Crystal  Functional  Remark  Result
reaction Mo((CH3)3CN)2(CH3NCH2)(N(CH3)2)* → Mo((CH3)3CN)2(N(CH3)2)* + CH3NCH2* on Mo(110)  rev-vdW-DF2  this method missed its lab check; the barrier may be too low, as DFT didn't follow the whole path  reaction barrier measured from the adsorbed reactant 0.48 eV
the reaction CH2C(CH)OH* → CH2C(CH)O* + H* on Ru(10-15)  optB88-vdW//rev-vdW-DF2  the same calculation in rev-vdW-DF2 missed its lab check  reaction barrier measured from the adsorbed reactant 0.41 eV
the reaction Rh(CH2CHCH2)(CO)2* → Rh(CH2CHCH)(CO)2* + H* on Rh(111)  r²SCAN+rVV10//rev-vdW-DF2  the same calculation in rev-vdW-DF2 missed its lab check; the slab's lower magnetic state isn't used  reaction barrier measured from the adsorbed reactant 0.57 eV; TS energy vs. gas-phase reactant -3.21 eV